NiAg2Zn5 (space group I4/mmm), neutral Zn vacancy (13-fold site), 32-atom cell, from the pure elements; r²SCAN; formation energy 0.08 eV
rhombohedral Al4Ti3C6 (space group R-3m, no. 166), neutral vacancy on the carbon sublattice (V_C) (next to 3 Al and 3 Ti), 52-atom cell, from the pure elements; PET-OMAD-S (machine-learned potential); formation energy 0.54 eV
trigonal YAlSi (space group P31m, no. 157), neutral silicon-on-aluminum antisite (Si_Al), 54-atom cell, from the pure elements; HSE06 (remark: doubtful: it includes the strain energy of another functional's geometry); formation energy 0.68 eV
triclinic AgC4NH3I (space group P-1, no. 2), neutral vacancy on the carbon sublattice (V_C) (site 4 of 4), 60-atom cell, from the pure elements; HSE06+D3(BJ) (remark: doubtful: it includes the strain energy of another functional's geometry); formation energy 3.56 eV
rhombohedral Mg4ZrNb3N8 (space group R-3m, no. 166), neutral native nitrogen interstitial (N_i), 32-atom cell, from the pure elements; HSE06 (remark: doubtful: it includes the strain energy of another functional's geometry); formation energy 3.23 eV
tetragonal ScNi2Au (space group P4/mmm, no. 123), neutral gold-on-scandium antisite (Au_Sc), 32-atom cell, from the pure elements; r2SCAN+rVV10; formation energy 2.15 eV
tetragonal GaAl2N3 (space group I-4m2, no. 119), neutral vacancy on the nitrogen sublattice (V_N) (next to 2 Al and 2 Ga), 54-atom cell, from the pure elements; LDA (remark: doubtful: it includes the strain energy of another functional's geometry); formation energy 5.33 eV
BaMo2F8 (space group Immm), neutral Cu interstitial, 33-atom cell, from the pure elements; GGA-PBEsol (remark: not the ground state); formation energy 3.54 eV
tetragonal Ta3Si2 (space group P4/mbm, no. 127), neutral vacancy on the silicon sublattice (V_Si), 30-atom cell, Si-rich; PET-MAD-S 1.6 (machine-learned potential); formation energy 2.06 eV
Mo2VSe2Te4 (space group P3m1), neutral Se-on-Te antisite (site 1 of 4), 36-atom cell, from the pure elements; PET-OMat-S (machine-learned potential) (remark: doubtful: it includes the strain energy of another functional's geometry); formation energy -0.63 eV
triclinic Au5Ag2 (space group P-1, no. 2), neutral vacancy on the silver sublattice (V_Ag), 28-atom cell, Ag-rich; GGA-PBEsol; formation energy 0.92 eV
trigonal Na2SO3 (disodium sulfite) (space group P-3, no. 147), neutral vacancy on the sodium sublattice (V_Na) (site 3 of 3), 36-atom cell, from the pure elements; mBEEF (remark: doubtful: it includes the strain energy of another functional's geometry); formation energy 3.88 eV
Au3Ag5In4 (space group P3m1), neutral Au-on-Ag antisite (next to 6 Ag and 6 In), 48-atom cell, from the pure elements; GGA-PBEsol; formation energy -0.23 eV
monoclinic Ag2CuAl (space group P2/m, no. 10), neutral vacancy on the aluminum sublattice (V_Al), 32-atom cell, from the pure elements; GGA-PBEsol; formation energy 1.34 eV
tetragonal Fr2CuF5 (space group P4/mmm, no. 123), neutral vacancy on the fluorine sublattice (V_F) (5-fold site), 32-atom cell, from the pure elements; r²SCAN; formation energy 1.51 eV
orthorhombic La4Cu3S4O4 (space group Fmm2, no. 42), neutral native lanthanum interstitial (La_i), 30-atom cell, from the pure elements; HSE06 (remark: doubtful: it includes the strain energy of another functional's geometry); formation energy -1.99 eV
tetragonal SrNbO3, neutral vacancy on the oxygen sublattice (V_O) (6-fold site), 40-atom cell, from the pure elements; HSE06 (remark: doubtful: it includes the strain energy of another functional's geometry); formation energy 6.19 eV
monoclinic ordered InAs0.2Sb0.8 (space group Cm, no. 8), neutral vacancy on the antimony sublattice (V_Sb) (site 1 of 4), 30-atom cell, from the pure elements; GGA-PBEsol (remark: doubtful); formation energy 2.14 eV
orthorhombic ordered Ba0.5Ca0.5SnO3 (space group Pmn2_1, no. 31), neutral vacancy on the oxygen sublattice (V_O) (site 2 of 4), 40-atom cell, from the pure elements; GGA-PBEsol; formation energy 4.18 eV
Pt2S2SeTe (space group Cm), neutral Cu interstitial, 36-atom cell, from the pure elements; N12 (remark: doubtful: it includes the strain energy of another functional's geometry); formation energy 1.06 eV
Hf3AlC2 MAX phase, neutral vacancy on the hafnium sublattice (V_Hf) (6-fold site), 36-atom cell, from the pure elements; r²SCAN; formation energy 7.68 eV
YCuIn5 (space group P4/mmm), neutral Cu-on-In antisite (12-fold site), 28-atom cell, from the pure elements; r2SCAN+SOC (remark: doubtful); formation energy 0.58 eV
orthorhombic YTa2N4 (space group Cmcm, no. 63), neutral interstitial carbon atom (C_i), 42-atom cell, from the pure elements; BLYP (remark: doubtful: it includes the strain energy of another functional's geometry); formation energy 3.41 eV
cubic MgTiFe4 (space group F-43m, no. 216), neutral titanium-on-magnesium antisite (Ti_Mg), 24-atom cell, from the pure elements; PET-OMat-S (machine-learned potential); formation energy -0.92 eV
tetragonal Y8Sn5Bi (space group I-4, no. 82), neutral yttrium-on-tin antisite (Y_Sn) (site 2 of 2), 28-atom cell, from the pure elements; BLYP (remark: doubtful: it includes the strain energy of another functional's geometry); formation energy 3.66 eV
tetragonal Nb3Ru (space group P4/mmm, no. 123), neutral vacancy on the ruthenium sublattice (V_Ru), 32-atom cell, Ru-rich; r2SCAN+SOC; formation energy 3.61 eV
Ru3IrCu2Al6 (space group P4mm), neutral Ru-on-Al antisite (site 4 of 6), 48-atom cell, from the pure elements; r2SCAN+SOC (remark: doubtful: it includes the strain energy of another functional's geometry); formation energy 2.21 eV
cubic CoS2 (cobalt disulphide) (space group Pa-3, no. 205), neutral cobalt-on-sulfur antisite (Co_S), 24-atom cell, Co-rich; r²SCAN; formation energy 1.77 eV
rhombohedral ordered Ge0.5Si3.5C (space group R3m, no. 160), neutral native carbon interstitial (C_i), 30-atom cell, from the pure elements; WC (remark: doubtful: it includes the strain energy of another functional's geometry); formation energy 2.09 eV
orthorhombic Al6As5Sb (space group C222, no. 21), neutral vacancy on the aluminum sublattice (V_Al) (next to 4 As), 24-atom cell, from the pure elements; r2SCAN+D4; formation energy 4.28 eV
CaMg6Y (space group P-6m2), neutral Y-on-Mg antisite (site 1 of 2), 48-atom cell, from the pure elements; r²SCAN; formation energy 0.34 eV
trigonal La3Se2S (space group P-3m1, no. 164), neutral native selenium interstitial (Se_i), 24-atom cell, from the pure elements; r²SCAN; formation energy 0.21 eV